| crystal | symmetry | functional | magnetic moment [Bohr magnetons per atom] |
|---|---|---|---|
| triclinic Ba8SrAu4ZrO16 | #1 | r2SCAN | 0.00 |